Computed values

LaAg2Al (Fm-3m) by r2SCAN+SOC => volume 22.1 Å³/atom
Ga₂BAlN₃As (Pm, no. 6) by PBEsol => volume 11.8 Å³/atom
CuAg₃Si₂Se₆ (P1, no. 1), at 0.5 GPa by r²SCAN => volume 23.4 Å³/atom
GaAlSe₂ (Pnma, no. 62) by r²SCAN => volume 24.6 Å³/atom